Computed values

Ru (0001), bare, reaction WCl5 → WCl3* + Cl* + Cl* (in which further bonds part too), simulation cell cross-section 1.01 nm² by optB88-vdW//r²SCAN+rVV10 (remark: not checked against measurements; other bonds change too) -> reaction energy with the products still adsorbed, referenced to the separated reactants -5.24 eV